gas-phase reaction SiCl3(dmae) → SiCl3 + dmae, dmae: 2-dimethylaminoethoxo by ωB97M-V//PBE0-D3(BJ) (remark: not checked against measurements) → ΔH_diss(298 K) of the bond 497.6 kJ/mol, reaction Gibbs free energy at 298 K and 1 bar 437 kJ/mol, reaction Gibbs free energy at 500 K and 1 bar 394 kJ/mol, reaction Gibbs free energy at 700 K and 1 bar 351 kJ/mol
abstraction ZnCl2(g) + CH3(g) → ZnCl(g) + CH3Cl(g) by transition-state theory with Eckart tunneling on ωB97M-V//ωB97X-D3(BJ) → log10 per-collision reaction probability (HPL, 100 °C) -16.5, log10 per-collision reaction probability (HPL, 200 °C) -13.5, log10 per-collision reaction probability (HPL, 300 °C) -11.6, log10 per-collision reaction probability (HPL, 400 °C) -10.2
amorphous phase of AlN, reaction Al-N + NH3 → Al-NH2 + H-N of one molecule with one Al-N bond, at one 2.06 Å bond picked for a low transition state, with the attacked Al bonded to 5 N, and the leaving N to 4 Al at angles of 99°, 116° and 137° to the bond by r²SCAN+rVV10 (remark: a learned potential made the glass) → calculated HOMO–LUMO gap at Γ of the initial molecule-free cell 2.69 eV, calculated supercell band gap at Γ with the unreacted molecule nearby 2.77 eV, calculated band gap Eg at Γ for the transition structure 2.77 eV, calculated Γ-point band gap of the product supercell 2.76 eV
wurtzite AlN with Zn on 6.25% of the cation sites and compensating vacancies on 2.08% of the N sites, stress-free, one quasi-random Al45Zn3N47 cell by r²SCAN+rVV10 (remark: the same calculation in HSE06 missed its lab check) → calculated bandgap energy (counting any defect levels) 1.72 eV
breaking of the silicon-silicon bond in Si(SiH3)F2-SiH3 (a molecular model of silicon) by the H2F3⁻ ion in water, 3 further explicit waters, etchant at 1 mol/L, an alternative to the lowest path found, associative path by DLPNO-CCSD(T)/CBS//B3LYP-D4 plus ωB97M-V/SMD solvation (remark: this method missed its lab check; rough, as a constrained structure stands in for a saddle) → Δ‡G at 25 °C (greatest increase from the reactants or any preceding local minimum) 86.8 kJ/mol
amorphous SiO2 with 4.1 OH groups per square nanometer, reaction O-H* + (O)2SiHCl* → (O)3SiH* + HCl (later ligand exchange; following O-H* + SiHCl3 → O-SiHCl2* + HCl and then O-H* + O-SiHCl2* → (O)2SiHCl* + HCl; the grafted Si is bonded to two O of the surface), 1.45 nm² cell by ωB97M-V//r²SCAN+rVV10 with a CCSD(T) cluster correction (remark: r2SCAN+rVV10 missed its lab check on barriers; may be largely strain; one patch of a glass that a learned potential made) → barrier height 2.31 eV, Ea,rev (from adsorbed products) 0.64 eV
pair of neutral Be and F atoms in vacuum, lowest electronic state found, relative to the separate atoms by scalar-relativistic Hartree-Fock (remark: not checked against measurements) → interaction potential at an internuclear distance of 0.6 Å 71.75 eV, interaction potential at an internuclear distance of 0.7 Å 37.27 eV, interaction potential at an internuclear distance of 0.8 Å 17.44 eV, interaction potential at an internuclear distance of 0.9 Å 6.340 eV, interaction potential at an internuclear distance of 1 Å 0.285 eV, interaction potential at an internuclear distance of 1.1 Å -2.873 eV
BaPd in Cmcm, r2SCAN structure, axes a < c < b by DFT (PBEsol) → ballistic conductance per unit area across the (001) plane 0.127 ×10¹⁵ S/m², ballistic conductance per unit area across the (100) plane 0.0712 ×10¹⁵ S/m², ballistic conductance per unit area across the (010) plane 0.0747 ×10¹⁵ S/m², ballistic conductance per unit area across the (110) plane 0.0732 ×10¹⁵ S/m², ballistic conductance per unit area across the (101) plane 0.110 ×10¹⁵ S/m², ballistic conductance per unit area across the (011) plane 0.125 ×10¹⁵ S/m²
clean W(110), reaction Hf(NMe2)4 → Hf(NMe2)3* + NMe2* (Hf(NMe2)4 = tetrakis(dimethylamido)hafnium) at a full inhibitor layer of 1,3-dimethylimidazol-2-ylidene (bound by IMe → C5H7N2* + ½ H2; 3.4 per nm²), 1.48 nm² cell, gas at 10 Pa by transition-state theory on optB88-vdW//r²SCAN+rVV10 (remark: not checked against measurements; the product can fall back, so it assumes a further step that takes 1 s; with estimated vibrations) → lg(r_net / s⁻¹) per site, competing pathways excluded, T = 150 °C -36.9, lg(r_net / s⁻¹) per site, competing pathways excluded, T = 250 °C -33.6, lg(r_net / s⁻¹) per site, competing pathways excluded, T = 350 °C -31.4
reactant complex of the gas-phase reaction MoO2Br2 + Si(OCH3)(OSiH3)3 → MoO2(OSi(OSiH3)3)Br + CH3Br, singlet; second reactant: a molecular model of a methoxy group; surface modeled: silica by r²SCAN-D4//ωB97X-D3(BJ) (remark: not checked against measurements) → ΔH_298 with respect to the isolated reactants -39.9 kJ/mol
CH3N(C)CH2CH2N(C)CH2 adsorbed on Al/Co-terminated CoAl(110) by RPBE//rev-vdW-DF2 (remark: the same calculation in rev-vdW-DF2 missed its lab check) → energy of formation from CH4(g), NH3(g) and H2(g) 8.89 eV
amorphous Si3N4 with surface densities of 4.3 NH2 and 4.3 NH per nm², reaction N-H* + Ge2H6 → N-GeH3* + GeH4, 1.16 nm² cell, gas at 10 Pa by transition-state theory on rev-vdW-DF2//r²SCAN+rVV10 (remark: this method missed its lab check on sticking probabilities; its edge-sharing tetrahedra may be unusually reactive; one patch of a glass that a learned potential made; the slab has a lower form) → Ea(from adsorbed state, 250 °C) in the Arrhenius rate law 1.33 eV, log10 of the rate constant from the adsorbed state in s⁻¹ at 250 °C -0.5, log10 of the back-reaction rate constant in s⁻¹ at 250 °C 0.6, log10 γ (γ = reaction probability per collision) at 250 °C -13.6
gas-phase reaction In(NEtMe) → In + NEtMe by a collision-limit estimate on PBE0-D3(BJ) (remark: not checked against measurements; spin-orbit coupling is treated only roughly) → maximum possible log10 k∞ at 200 °C, k∞ in s⁻¹ -9.0, maximum possible log10 k∞ at 300 °C, k∞ in s⁻¹ -4.6, maximum possible log10 k∞ at 400 °C, k∞ in s⁻¹ -1.5
SiMe3Cl adsorbed on bare β-Mo2N(001), coverage 0.69 per nm², intact by r²SCAN+rVV10 (remark: this method missed its lab check; the surface is metastable, as it has a lower form; at best metastable, as a reacted form is lower in r2SCAN+rVV10) → adsorption energy, defined as E(adsorbate/surface) − E(surface) − E(free adsorbate) -0.91 eV
Si(100)-(2×1), with one H on each dimer atom, carrying the product of Si-H* + RuCpEt(CO)2 → Si-RuEt(CO)2* + CpH, reaction RuEt(CO)2* + H2 → RuH(CO)2* + C2H6 (with further changes of bonds), 1.18 nm² cell, gas at 10 Pa by transition-state theory on optB88-vdW//r²SCAN+rVV10 (remark: not checked against measurements; a lower path may exist) → log10 γ (γ = reaction probability per collision) at 250 °C -4.3
otherwise hydrogen-covered (000-1) face of 4H-SiC, reaction H(g) + CH3* → CH4(g) (abstraction by a radical) at a surface C atom, a neighbouring C bears H, 0.98 nm² cell by r²SCAN+rVV10 → zero-point correction to the barrier height measured from the adsorbed reactants 0.04 eV, ΔZPE‡ relative to the separated reactants 0.05 eV, ZPE correction to the pre-reaction adsorption energy 0.02 eV, reaction zero-point energy change ΔZPE (infinitely separated reactants to infinitely separated products) 0.16 eV